Mg2NiO3 (space group Immm, orthorhombic), uniaxial strain ε = -1% along [100] by PBE0-1/3 -> maximum zone-centre vibrational frequency of the computational cell 598.7 cm-1, maximum site-projected spin moment 1.756 μ_B, strain-induced change in total energy 0.949 meV per atom, stress along the uniaxial loading direction (positive for tension) -3.360 GPa